Computed values

Y6NiAl2 (Fm-3m)
functional: r²SCAN
density: 4.31 g/cm³
energy above competing phases: 182 meV/atom
cohesive energy: 4.21 eV/atom
states at Fermi level: 0.72 per eV per atom

triclinic Cu₂B₂O₅ (P1̄, #2)
functional: r²SCAN
density: 4.29 g/cm³
energy above competing phases: 98 meV/atom
cohesive energy: 5.52 eV/atom

tetragonal K₃Pd₄F₁₂ (P4/mmm, #123)
functional: r²SCAN
density: 4.32 g/cm³
energy above competing phases: 21 meV/atom
cohesive energy: 3.53 eV/atom

tetragonal BaZn₄SiAs₂ (P4/mmm, #123)
functional: r²SCAN
density: 5.80 g/cm³
cohesive energy: 2.75 eV/atom
states at Fermi level: 0.12 per eV per atom

trigonal Ti₂TaS₆ (P3̄1m, #162)
functional: r2SCAN+rVV10
density: 4.47 g/cm³
energy above competing phases: -4 meV/atom
cohesive energy: 5.49 eV/atom
states at Fermi level: 0.40 per eV per atom

rhombohedral RbAl₂F₆ (R3̄m, #166)
functional: r²SCAN
density: 3.24 g/cm³
energy above competing phases: 178 meV/atom
cohesive energy: 4.87 eV/atom

rhombohedral MgAg₃Au₂ (R32, #155)
functional: r²SCAN
density: 11.82 g/cm³
energy above competing phases: 34 meV/atom
cohesive energy: 3.07 eV/atom
states at Fermi level: 0.27 per eV per atom

orthorhombic VF₃ (Imma, #74)
functional: r²SCAN
density: 3.09 g/cm³
cohesive energy: 5.06 eV/atom
experimental value: VF3 (R-3c): cohesive energy 5.09 eV per atom (heats of formation); VF3 (rhombohedral, R-3c): density 3.46 g/cm³ (X-ray)

Sr7Ni2O12 (R32)
functional: r2SCAN+U
density: 5.06 g/cm³
energy above competing phases: 115 meV/atom
states at Fermi level: 0.25 per eV per atom

Sm3CSb (Pm-3m)
functional: r²SCAN
density: 7.80 g/cm³
energy above competing phases: 83 meV/atom
states at Fermi level: 0.54 per eV per atom

LiTlMgTe2 (P42/mmc)
functional: r²SCAN
density: 5.39 g/cm³
energy above competing phases: 28 meV/atom
cohesive energy: 2.84 eV/atom

tetragonal EuBiSe₂F (P4/nmm, #129)
functional: r²SCAN
density: 7.32 g/cm³
cohesive energy: 4.02 eV/atom
states at Fermi level: 1.00 per eV per atom

Cs2CrO3 (Cmcm)
functional: r²SCAN
density: 4.53 g/cm³
cohesive energy: 4.22 eV/atom

hexagonal ScNiP (P6̄2m, #189)
functional: r²SCAN
density: 5.37 g/cm³
cohesive energy: 5.25 eV/atom
states at Fermi level: 0.32 per eV per atom

tetragonal BaLa₂ZnS₅ (I4/mcm, #140)
functional: r2SCAN+rVV10
density: 4.93 g/cm³
energy above competing phases: -24 meV/atom
cohesive energy: 5.29 eV/atom

NiBO3 (R-3)
functional: GGA-PBE
density: 4.59 g/cm³
energy above competing phases: 81 meV/atom
cohesive energy: 5.57 eV/atom